Calculated properties

We ran WC on MnFeSi₂ (P4/mmm, #123) and found that its density of states within about 0.2 eV of the Fermi level is 0.764 states/eV per atom and its mean Fermi velocity is 3.303 10⁵ m/s.